DFT results

Compound	Symmetry	Case	Theory	Remark	Result
BaCu intermetallic	R-3m	(11-20) surface plane, film 6.6 angstroms in thickness	rev-vdW-DF2	doubtful: it includes the strain energy of another functional's geometry	E_surf 0.57 J/m²
L12 Pt3Sn	Pm-3m	Y(Sn) center, substituted fraction x = 1/8	r2SCAN+SOC	-	substitutional energy -2.58 eV
InAlAsSb	Pm	Se(Sb) center (next to 1 Al and 3 In), substituted fraction x = 1/6	HSE06	doubtful	substitutional energy -0.17 eV
tin gallium oxide SnGa2O4	Ama2	-	DD-r2SCANH	-	computed largest energy gap near the Fermi level 5.195 eV; computed gap between the highest occupied and lowest unoccupied levels 5.195 eV
tantalum germanide Ta10Ge7	P-31m	(10-10) surface plane, film 13.4 angstroms in thickness	r²SCAN	-	work function 4.70 eV
indium zinc vanadium fluoride InZnVF6	P312	(11-20) surface plane, film 8.0 angstroms in thickness	HSE06	-	computed energy gap 3.29 eV
Mn3Ge	P63/mmc	Sb substituting for Ge, 1 in 6	PBEsol+DMFT	-	highest long-lived on-site d-electron moment in the paramagnetic (PM) phase 1.692 μ_B; largest instantaneous d-shell magnetic moment 2.499 μ_B
hafnium zirconium carbide Hf4ZrC5	I4/m	(110) surface plane, film 15.5 angstroms in thickness	TASK	-	work function 3.28 eV
Pd10Au2InBi3 intermetallic	Pmmm	-	r²SCAN	doubtful	density of states within about 0.4 eV of the Fermi energy 0.544 states/eV per atom
MgHfPd2 intermetallic	P63/mmc	Cu(Pd) center, substituted fraction x = 1/16	r²SCAN	-	unit-cell edge length a 4.376 Å; length of lattice vector c 8.456 Å; average distance from the impurity site to the 11 nearest atoms 2.790 Å; volume change per atom -0.402 %
AgCuAu2Sn2 intermetallic	Immm	(100) surface plane, film 4.0 angstroms in thickness	PBEsol	-	E_surf 0.84 J/m²
Sn3Ge7Si6	R3m	neutral Ge(i) center, vs. pure elements, 48 atoms/cell	r2SCAN+rVV10+SOC	doubtful: it includes the strain energy of another functional's geometry	E_f 3.04 eV